Simulation summary

r²SCAN predicts that (Si, C)-codoped zb-Al0.75Sc0.25N (Si on 2.08% of cation sites, C on 2.08% of anion sites) (cell and ions relaxed to zero stress, single Al35Sc12SiCN47 SQS cell) (remark: not checked against measurements) has an a-axis lattice parameter of 4.496 Å.
r2SCAN+rVV10 predicts that an anatase TiO2/GeO2 (100) superlattice (3 and 1 cation planes in turn, stress-free, space group Pmma, the ideal anatase cell's axes) (remark: not checked against measurements) has a cell length a of 3.735 Å, a lattice parameter b of 3.768 Å, a c of 9.460 Å and a V/Z of 33.29 Å3.
r²SCAN gives layered hexagonal (held flat) Al0.67Sc0.33N with Mg on 8.33% of the cation sites and Si on 8.33% of the cation sites (stress-free, one quasi-random Al24Sc16Si4Mg4N48 cell) (remark: not checked against measurements) an a-axis lattice parameter of 3.445 Å and a lattice parameter c of 4.285 Å.
r2SCAN+rVV10 gives perovskite SrHfO3:Zn,Ta (1 Zn_Hf + 2 Ta_Hf per 8 f.u.) (most stable configuration found, fully relaxed, P-1 symmetry, pseudocubic a ≤ b ≤ c) (remark: not checked against measurements) a cell length a of 4.035 Å, a lattice parameter b of 4.049 Å, a c of 4.055 Å, a V/Z of 66.25 Å3, an average cation–anion–cation bond angle between linked octahedra of 159.4 ° and a maximum angular distortion of the unit cell from 90° of 0.1 °.